{"compound": "β-Si3N4(0001) with 6.0 NH2 and 6.0 NH per nm²", "system": "etch step (*N)2SiF2 + HF(g) + MeOH(g) → (*N)SiF3 + *NH + CH3OH(g) (HF breaking the Si-N back bond, with MeOH as the proton's relay; once the site has reacted with 1 HF; the site also has a dative bond to *NH2), 1.50 nm² cell", "method": "transition-state theory on rev-vdW-DF2//r²SCAN+rVV10", "remark": "r2SCAN+rVV10 missed its lab check on barriers; a higher saddle may lie on the way; a lower path may exist", "common logarithm of the rate coefficient in s⁻¹ for crossing the barrier from the adsorbed state at 25 °C": -9.7, "common logarithm of the rate coefficient in s⁻¹ for crossing the barrier from the adsorbed state at 250 °C": 0.1, "common logarithm of the rate coefficient in s⁻¹ for crossing the barrier from the adsorbed state at 600 °C": 5.4}
{"compound": "amorphous SiO2 with 4.1 F per nm²", "system": "etch step (*O)SiF3 + HF(g) + H2O(g) → *OH + H2O(g) + SiF4(g) (HF breaking the last Si-O back bond, with H2O as the proton's relay; once the site has reacted with 1 HF), at the Si that starts bonded to F at 1.56, F at 1.57, F at 1.57 and O at 1.61 Å, whose 1.61 Å bond breaks, 1.45 nm² cell", "method": "transition-state theory on HSE06-D3(BJ)//r²SCAN+rVV10 with a ωB97M-V cluster correction", "remark": "r2SCAN+rVV10 missed its lab check on barriers; one patch of a glass that a learned potential made; one site of one small amorphous model; the products lie above the transition state; the saddle may be that of another motion; the surface is metastable, as it has a lower form", "common logarithm of the rate coefficient in s⁻¹ for crossing the barrier from the adsorbed state at 25 °C": 2.4, "common logarithm of the rate coefficient in s⁻¹ for crossing the barrier from the adsorbed state at 250 °C": 6.2, "common logarithm of the rate coefficient in s⁻¹ for crossing the barrier from the adsorbed state at 600 °C": 8.2}